Calculations on AgNiF6 (P-1, No. 2) with DFT-HSE06 yield a calculated direct band gap of 2.17 eV and a calculated Eg^SOC of 2.14 eV.
With r2SCAN+rVV10, we obtain for LaZnSbO (P4/nmm, No. 129) a calculated direct band gap of 0.18 eV.
Calculations on HgCd2O3 (C2/m, No. 12) with DFT-HSE06 yield a calculated direct band gap of 1.55 eV.
With DFT-HSE06, we obtain for Mg2AlSbN4 (Pmn2_1, No. 31) a calculated direct band gap of 3.10 eV.
With DFT-HSE06, we obtain for MgAl2SiN4 (I-42m, No. 121) a calculated direct band gap of 4.68 eV.
Calculations on 2H epsilon-GaSe with r2SCAN+rVV10 yield a calculated direct band gap of 1.43 eV. Experiment gives it a smallest direct gap of 2.03 eV (ε, single crystal, optical absorption).
Calculations on ordered InSe0.75S0.25 (P6_3mc, No. 186) with DFT-HSE06 yield a calculated direct band gap of 1.28 eV.
Calculations on Cs2Bi8Se13 (P21/m) with DFT-HSE06 yield a calculated direct band gap of 1.04 eV.
With DFT-r2SCAN, we obtain for CoCr2Se4 (C2/m, No. 12) a calculated direct band gap of 0.64 eV.
With r2SCANh, we obtain for Ba2NH (R-3m, No. 166) a calculated direct band gap of 2.21 eV, a calculated Eg^SOC of 1.94 eV, a ρ of 5.01 g/cm³ and an energy relative to the most stable decomposition products of 10 meV atom⁻¹.
With DFT-HSE06, we obtain for ErMoO4Br (P-1) (remark: 4f levels left out) a calculated direct band gap of 3.45 eV and a calculated Eg^SOC of 3.13 eV.
With DFT-HSE06, we obtain for BaSI (Immm, No. 71) a calculated direct band gap of 3.31 eV.